{"formula": "cubic yttrium oxide", "case": "complex formed by Al at the Y position and Al at the Y position (AlY–AlY)", "xc": "DFT-r2SCAN", "remark": "the host may rearrange around Al_Y–Al_Y(+2)", "binding energy Eb (Al_Y^{1+} + Al_Y^{1+} ⇌ (Al_Y–Al_Y)^{2+}, positive if bound) [eV]": 0.62}